{"compound": "monoclinic Zr4CN", "space_group": "P2/c", "method": "PBE", "enthalpy of formation [eV/atom]": -0.95}
{"compound": "LuGaAl2O6", "space_group": "Cm", "method": "MACE-MPA-0 (machine-learned potential)", "enthalpy of formation [eV/atom]": -2.85}
{"compound": "ScB7N8", "space_group": "Imm2", "method": "MACE-MPA-0 (machine-learned potential)", "remark": "doubtful: it includes the strain energy of another functional's geometry", "enthalpy of formation [eV/atom]": -0.80}
{"compound": "tetragonal Sn2ZrTiO6", "space_group": "P4/mmm", "method": "r2SCAN", "remark": "doubtful: it includes the strain energy of another functional's geometry", "enthalpy of formation [eV/atom]": -2.44}
{"compound": "tetragonal CdMgSeTe", "space_group": "P4/mmm", "method": "LDA", "enthalpy of formation [eV/atom]": -0.66}
{"compound": "monoclinic ScCu2GaO4", "space_group": "C2/m", "method": "SevenNet-l3i5+D3(BJ) (machine-learned potential)", "enthalpy of formation [eV/atom]": -1.85}
{"compound": "Zr2CN", "space_group": "Imma", "method": "PET-MAD-S 1.6 (machine-learned potential)", "enthalpy of formation [eV/atom]": -1.58}
{"compound": "trigonal NbW2Mo3C6", "space_group": "P3m1", "method": "revTPSS", "remark": "doubtful: it includes the strain energy of another functional's geometry", "enthalpy of formation [eV/atom]": -0.26}
{"compound": "orthorhombic TiTaSi2", "space_group": "Pmm2", "method": "PBE", "remark": "doubtful: it includes the strain energy of another functional's geometry", "enthalpy of formation [eV/atom]": -0.39}
{"compound": "orthorhombic Pb2ZrHfO6", "space_group": "Pmm2", "method": "rev-vdW-DF2", "remark": "doubtful: it includes the strain energy of another functional's geometry", "enthalpy of formation [eV/atom]": -2.75}
{"compound": "MnNb2O7", "space_group": "Cm", "method": "PBE+U", "enthalpy of formation [eV/atom]": -2.61}
{"compound": "monoclinic CoZnSe2", "space_group": "Cm", "method": "PBE", "enthalpy of formation [eV/atom]": -0.25}
{"compound": "Ba2PNbO6", "space_group": "P4/mmm", "method": "BLYP", "remark": "doubtful: it includes the strain energy of another functional's geometry", "enthalpy of formation [eV/atom]": -2.52}
{"compound": "NbMoSi4", "space_group": "Cmmm", "method": "PBEsol", "remark": "doubtful: it includes the strain energy of another functional's geometry", "enthalpy of formation [eV/atom]": -0.57}
{"compound": "Co2GeSi", "space_group": "P4/mmm", "method": "PBEsol", "enthalpy of formation [eV/atom]": -0.34}
{"compound": "trigonal CuSbTe2", "space_group": "P3m1", "method": "r2SCAN", "remark": "doubtful: it includes the strain energy of another functional's geometry", "enthalpy of formation [eV/atom]": 0.09}
{"compound": "rhombohedral Mg3Co3B4O12", "space_group": "R3", "method": "PBE+U", "enthalpy of formation [eV/atom]": -2.50}
{"compound": "Pb2SnTiO6", "space_group": "Amm2", "method": "PBE", "enthalpy of formation [eV/atom]": -1.86}
{"compound": "orthorhombic Co2PtNi", "space_group": "Pmmm", "method": "PBEsol", "enthalpy of formation [eV/atom]": -0.03}
{"compound": "Y2InN3", "space_group": "C2/m", "method": "MACE-MPA-0+D3(BJ) (machine-learned potential)", "enthalpy of formation [eV/atom]": -1.22}
{"compound": "monoclinic RbK5Cr2O7", "space_group": "Pc", "method": "PBE+U", "enthalpy of formation [eV/atom]": -1.92}
{"compound": "RuCoPdSi6", "space_group": "P3m1", "method": "PET-OMat-S (machine-learned potential)", "enthalpy of formation [eV/atom]": -0.32}
{"compound": "trigonal Sn3S2Se4", "space_group": "P3m1", "method": "PBE+D3(BJ)", "enthalpy of formation [eV/atom]": -0.41}
{"compound": "monoclinic TaNbC2", "space_group": "Cm", "method": "PBEsol", "enthalpy of formation [eV/atom]": -0.66}